According to PBEsol, Tl6WO12 in R-3 has a computed VBM–CBM gap of 0.20 eV. Experimentally, unstrained SrCu2GeS4 (trigonal) has a band gap of 2.8 eV. At the HSEsol level, SrCu2GeS4 in P3221 (+4.5% uniaxial strain along [11-20]) shows a computed VBM–CBM gap of 2.29 eV. At the HSE06 level, Ga4Al3Sb2As5 in Imm2 shows a computed VBM–CBM gap of 1.16 eV. According to PBEsol, Fe2Co2Ni3 in Cmmm has a computed VBM–CBM gap of 0.00 eV. In experiments on unstrained Hf5Ge3 (P63/mcm), the band gap is 0 eV (metallic, no gap). At the r²SCAN level, Hf5Ge3 in P6_3/mcm (biaxially strained by -1% in the (0001) plane) shows a computed VBM–CBM gap of 0.00 eV. At the HSE06 level, Sb7AlN4P4 in P3m1 (on the lattice of In7AlN4P4) shows a computed VBM–CBM gap of 0.00 eV. According to PBEsol, HfMoNb in P3m1 has a computed VBM–CBM gap of 0.00 eV. According to r²SCAN, Rb2ScRuO6 in Fm-3m has a computed VBM–CBM gap of 0.00 eV. According to evGW0@r²SCAN, ZrTeSe4 in C2/m (+3% (100) biaxial strain, out-of-plane dimension fixed) has a computed VBM–CBM gap of 1.04 eV. In the lab, SnO2 (tetragonal, P42/mnm) shows a band gap of 3.6 eV. At the HSE06@PBE level, stannic oxide (SnO2) in Fd-3m shows a computed VBM–CBM gap of 3.64 eV. At the PBEsol level, MgPb3Se2Te2 in R3m (biaxially strained by -2% in the (10-10) plane) shows a computed VBM–CBM gap of 0.35 eV. At the r²SCAN+D3(BJ)-ATM level, C12H16CdN2S8 in C2/m shows a computed VBM–CBM gap of 1.60 eV. At the r²SCAN level, Ag3AuIn8 in P422 shows a computed VBM–CBM gap of 0.00 eV. According to WC, Ru3Ni2Cu in P4mm has a computed VBM–CBM gap of 0.00 eV. At the PBEsol level, Ge2Sb2Te3S2 in Cm shows a computed VBM–CBM gap of 0.00 eV. According to rev-vdW-DF2, C2H4FNS in P-1 (external pressure of 3 GPa) (remark: doubtful: this method may have relaxed the cell to another structure than the given one) has a computed VBM–CBM gap of 2.49 eV.